First-principles data

## the reaction RuH(PF3)3* → RuH(PF3)2* + PF3* on Ru(0001)
harmonic transition-state theory on RPBE//rev-vdW-DF2 results
remark: an earlier saddle may be higher
log10 of the forward rate constant in s⁻¹ at 200 °C: 4.9
log10 of the forward rate constant in s⁻¹ at 300 °C: 6.2
log10 of the forward rate constant in s⁻¹ at 400 °C: 7.1